First-principles data

According to PBEsol+SOC, Mo3InO9 (molybdenum indium oxide) in P6mm ([0001] axis strained uniaxially by +2.4%) has a total magnetic moment per atom of 0.07 Bohr magnetons per atom.
According to HSE06, LaFeO3 in Imma (-1.6% biaxial strain in the (001) plane) has a total magnetic moment per atom of 1.00 Bohr magnetons per atom. As measured, unstrained LaFeO3 (orthorhombic perovskite, Pnma) has a saturation moment per atom of 0.0088 μB (single crystal, in a saturating field, weak ferromagnetic moment of canted antiferromagnet, bulk).
At the r2SCAN+rVV10 level, CdGe2O2Cl2 in C2/m shows an average nearest-neighbor distance at the 3-coordinate Ge site of 2.043 angstrom.
According to HSE06, Ta3TiC2Pb2 in P3m1 has an electronic density of states near the Fermi level (within about 0.2 eV) of 0.334 states/eV per atom, a shear modulus (VRH average) of 86.35 GPa, a VRH Young's modulus of 219.2 GPa, a C11 of 285.4 GPa, a C12 of 106.1 GPa and a C13 of 97.35 GPa.
According to HSE06, CaRuO4 (calcium ruthenium oxide) in I4_1/amd ((001) plane strained biaxially by -3%) has a theoretical VBM–CBM gap of 2.38 eV.
According to optB86b-vdW, the Ta-V-Fe compound Ta4VFe5 in P4/mmm (remark: doubtful: it includes the strain energy of another functional's geometry) has a formation energy per atom of -0.16 eV atom⁻¹.
At the MS-PBEl level, CrB-type YGe in Cmcm shows a mean atomic volume of 22.7 Å3/atom.
According to r²SCAN, YGaSe3 (yttrium gallium selenide) in Pnma has a theoretical lowest direct band-gap energy E_dir of 1.008 eV.
At the HSE06 level, the Sr-Pd-Cu-Bi compound Sr2Pd3CuBi4 in P-4m2 (-2.4% [100] uniaxial strain, lateral dimensions fixed) shows a theoretical VBM–CBM gap of 0.00 eV.
At the PBEsol level, the Nb-Co-Ti compound NbCo4Ti5 in P4/mmm (pressure: 9 GPa) shows a mean atomic volume of 12.8 Å3/atom.
According to PET-OMat-S (machine-learned potential), the Rh-Co-Ag-Al compound Rh2CoAgAl4 in R-3m (remark: without LO-TO splitting) has a top zone-centre optical mode of 321 1/cm.
At the evGW0@PBEsol level, Ti2N2S in Cmc2_1 ([001] axis strained uniaxially by +1%) (remark: doubtful: the step to a band edge, which was taken from another method's bands, may not hold here) shows a theoretical VBM–CBM gap of 3.04 eV.